Simulation summary

rhombohedral Sc2Ru3Co (R-3m, no. 166), under uniaxial strain of -1% in the [0001] direction
functional: DFT-LDA
net magnetization: 0.0 μ_B/atom

ScGeBiTe4, sheet
functional: vdW-DF2
remark: doubtful
E_vac − E_CBM: 5.3 eV

tetragonal ZrPtS4 (I4_1md, no. 109)
functional: HSE06 hybrid DFT
remark: doubtful: it includes the strain energy of another functional's geometry
formation energy: -0.8 eV atom⁻¹

Ca4N2BrI (R-3m)
functional: r2SCAN meta-GGA
unit-cell parameter a: 3.763 Å
cell parameter along the c axis: 42.40 Å
ρ: 3.785 g/cc
average distance from each atom to its closest neighbor: 2.660 Å